| Crystal | Space group | Case | Method | Remark | Result |
|---|---|---|---|---|---|
| wurtzite gallium nitride | P6₃mc | Nᵢ-O_{N} complex | HSE06 | the host may rearrange around O_N–N_i(+1) | Eb for O_{N}• + Nᵢ× ⇌ (O_{N}–Nᵢ)• (positive = bound) 0.19 eV |
| lithium hafnate | C2/c | point defect V_{Li}, reduced coordinates (0, 0.92, 0.25), position 4e | HSE06 | further charges may be stable | triple donor level (3+/2+) above Ev 0.53 eV; triple donor level (3+/2+) below Ec 5.49 eV; transition level (2+/−) above Ev 0.75 eV; transition level (2+/−) below Ec 5.26 eV |
| Ba6Si2O | P21/c | (001) surface, ending in half a plane of O over 2 Ba, from the bulk band edges | HSE06 | - | ionization energy 2.27 eV |
| wurtzite aluminum nitride | - | point defect Ag_{Al} | DD-RSH-CAM | - | zero-phonon line energy E_ZPL for capture of an electron by the defect with charge -1 3.43 eV; reorganisation energy λ for electron capture by a centre of charge -1 0.63 eV; mean energy of the phonons coupled to electron capture by a center of charge -1 77 meV; lower bound on the electron–phonon coupling strength (Huang–Rhys S) for electron capture at defect charge -1 8.1; classical ΔEb for nonradiative electron capture at charge -1 3.15 eV; emission peak energy for radiative electron capture in charge state -1 2.81 eV |